Formula & Symmetry & Case & Functional & Strain-induced change in total energy [meV per atom] & Average of the two in-plane principal stresses (tension taken as positive) [GPa] \\
\hline
Ca$_{3}$BN$_{3}$ & P4/mmm & biaxial ε$_{∥}$ = -1.2%, (001) plane & MS2 & 2.929 & -2.433 \\